Computed values

Crystal	Symmetry	Case	Functional	Remark	Specific surface energy [J/m²]	lab value
Ga6P5As	C2	(100) surface, 5.9 Å film	MACE-MPA-0 (machine-learned potential)	-	0.75	-
MgYAg(10-10)	P-62m	film thickness 19.6 Å	r2SCAN+SOC	doubtful: it includes the strain energy of another functional's geometry	1.24	-
NaBiS<sub>2</sub>(1 0 0)	Fdd2	film thickness 8.1 Å	PET-OMAD-S (machine-learned potential)	-	0.37	-
ordered CuIn<sub>0.5</sub>Al<sub>0.5</sub>O<sub>2</sub>(10-10)	P-3m1	film thickness 13.5 Å	r2SCAN+rVV10	-	0.71	-
HfMoC(11-20)	P3m1	film thickness 7.8 Å	PBE	-	2.67	-
BaAg<sub>2</sub>SnS<sub>4</sub>(0 0 1)	I222	film thickness 4.2 Å	SevenNet-l3i5 (machine-learned potential)	-	0.20	-
HgZnSe2	P3m1	(11-20) surface, 4.1 Å film	PBEsol	-	0.19	-
ordered Zr<sub>0.5</sub>Ti<sub>0.5</sub>Si(1 0 0)	Pmn2<sub>1</sub>	film thickness 5.5 Å	LDA	doubtful: it includes the strain energy of another functional's geometry	2.20	-
zinc-blende GaP(1 1 0)	F-43m	film thickness 11.7 Å	PBE	-	0.75	surface energy 1.9 J/m² (zinc-blende, (110) face)
ZnAsS(0 1 0)	Pnma	film thickness 5.5 Å	PBEsol	-	0.47	-
ordered Cd<sub>0.5</sub>Zn<sub>0.5</sub>O(11-20)	P3m1	film thickness 5.2 Å	PBE+D4	doubtful: it includes the strain energy of another functional's geometry	0.93	-
cubic BAs(1 1 0)	-	film thickness 15.3 Å	PBE	-	1.47	-
SrMgO<sub>2</sub>(0 0 1)	Pnma	film thickness 10.8 Å	PBEsol	-	1.18	-
AlBN<sub>2</sub>(11-20)	R3m	film thickness 8.5 Å	r²SCAN	-	1.37	-
polar orthorhombic HfO<sub>2</sub>(1 0 0)	Pca2<sub>1</sub>	film thickness 5.3 Å	PBE	-	1.14	-
BaSi(1 0 0)	Cmcm	film thickness 4.9 Å	r2SCAN+SOC	doubtful: it includes the strain energy of another functional's geometry	0.73	-
SnGeO4	I41md	(110) surface, 6.9 Å film	rigid-ion Morse (force field)	-	1.96	-
TaNb<sub>2</sub>P<sub>3</sub>(11-20)	P-6m2	film thickness 5.0 Å	PBE	-	2.28	-
LiGaSe2	I-42d	(110) surface, 6.2 Å film	vdW-DF2	doubtful: it includes the strain energy of another functional's geometry	0.47	-
MoCoNiCu(1 0 0)	I-4m2	film thickness 7.2 Å	PBE	-	2.37	-
rock-salt AgCl	Fm-3m	(001) surface, 10.9 Å film	PBEsol	-	0.19	-
zinc-blende InSb(1 1 0)	-	film thickness 9.2 Å	PBEsol	-	0.44	-
ordered In<sub>0.5</sub>Ga<sub>0.5</sub>P<sub>0.5</sub>Sb<sub>0.5</sub>(11-20)	P3m1	film thickness 4.2 Å	LDA	doubtful: it includes the strain energy of another functional's geometry	0.42	-
α-WSi<sub>2</sub>(1 0 0)	-	film thickness 8.1 Å	PBE	-	2.66	-